At the MACE-MPA-0 (machine-learned potential) level, TiTaSi4 [Amm2] (+0.75% biaxial strain in the (001) plane) shows an energy relative to the unstrained cell of 1.943 meV/atom and a mean in-plane stress, positive in tension of 2.847 GPa. At the MEAM (force field) level, 3C-SiC [F-43m] (-1% uniaxial strain along [001]) shows an energy relative to the unstrained cell of 1.025 meV/atom and a uniaxial stress, positive in tension of -3.160 GPa. According to r²SCAN, PtCuAsS₂ [Cmc2₁] (uniaxial strain ∥ [010]: +2.4%, transverse dimensions constant) has an energy relative to the unstrained cell of 5.619 meV/atom and a uniaxial stress, positive in tension of 4.159 GPa. According to PBEsol, Sc3InGaN5 [I4mm] (+1% uniaxial strain along [001], other dimensions held) has an energy relative to the unstrained cell of 0.954 meV/atom and a uniaxial stress, positive in tension of 3.109 GPa. At the CHGNet 0.3.0 (machine-learned potential) level, a two-dimensional (2D) nanosheet of NbWS₂Se₂ (biaxially strained in plane by +3%) shows an energy relative to the unstrained cell of 16.84 meV/atom and a mean in-plane stress, positive in tension of 2.836 N/m. At the PET-OMAD-S (machine-learned potential) level, Ga2AlAs3 [Imm2] (+0.75% biaxial strain in the (001) plane) shows an energy relative to the unstrained cell of 0.774 meV/atom and a mean in-plane stress, positive in tension of 0.720 GPa. At the EAM (force field) level, ordered W₀.₇₅Mo₀.₂₅ [P2/m] (shear strain of +3% between the [001] and [010] directions) shows an energy relative to the unstrained cell of 6.572 meV/atom and a shear stress of 4.426 GPa. At the PBEsol level, BiNiO3 [R3c] (+0.5% biaxial strain in the (0001) plane) shows an energy relative to the unstrained cell of 0.403 meV/atom and a mean in-plane stress, positive in tension of 1.382 GPa.